Calculated properties

Q: What does MACE-MPA-0 (machine-learned potential) give for CoIrMnGe in F-43m?
A: The bulk modulus is 221 GPa.

Task: estimate the HSE12s result for CoCaGe in P4/nmm (external pressure of 6 GPa).
Answer: theoretical band gap 0.00 eV